DFT results

[r2SCAN meta-GGA] Zr3CoNiAuAl3 (space group P-6): sizes of spin moments (with spin-orbit coupling, Co) = 0.69 μB